crystal & space group & system & functional & remark & energy of defect formation with the Fermi level at the gap centre [eV] \\
\hline
NaYRuH6 & F-43m & interstitial Ru, in the growth that favours it most & r2SCAN with HSE06 band edges & further charges may be stable & 0.46 \\